Calculations on Ag1 Mg2 Ni1 (#225) with PBEsol yield a bulk modulus of 84 GPa.